First-principles data

- alpha-quartz SiO2 [P3221], C on Si's site next to C on Si's site, charge +1, spin 1/2, about C1 symmetry, nucleus: O with 2 Si at 1.60 to 1.61 Å, 2.6 Å from the atom with the most spin: r2SCAN on HSE06 geometries (remark: in a test radical the isotropic part was over 25% off the all-electron value) isotropic hyperfine interaction with the oxygen-17 nucleus -10.3 MHz, ¹⁷O anisotropic HFCC A_aniso (A∥ = A_iso + 2A_aniso) -4.05 MHz